Computed values

| Formula | Space group | System | Theory | Typical spacing from one zinc atom to the closest other zinc atom [Å] | Typical nearest-neighbor distance from Zn to W [Å] | Typical spacing from one tungsten atom to the closest other tungsten atom [Å] |
|---|---|---|---|---|---|---|
| cubic tungsten | Im-3m | Zn randomly substituted for W, 6.0 defects per 100 lattice sites | DFT (PBEsol) | 3.21 | 2.72 | 2.69 |